First-principles data

Within r²SCAN, MnCo2Al4 in R-3m is found to have a D(E) averaged from about 0.4 eV below to about 0.4 eV above E_F of 0.405 states/eV per atom and a maximum local spin moment of 3.260 μ_B.